DFT results

* decomposition Mo((CH$_3$)$_3$CN)2(N(CH$_3$)$_2$)2(a) → Mo((CH$_3$)$_3$CN)2(N(CH$_3$)$_2$)(a) + N(CH$_3$)$_2$(a) on pre-covered Mo(110), 4.6 CO nm⁻², slab area 1.75 × 10⁻¹⁴ cm² per cell: harmonic transition-state theory on optB88-vdW//rev-vdW-DF2 (remark: the same calculation in rev-vdW-DF2 missed its lab check on clean surfaces' barriers; any barrier to entering the layer is left out; may be too fast, as any rise to the separated fragments isn't counted) decadic logarithm of the reactive sticking coefficient at 300 °C in the absence of blocking by the layer 0.0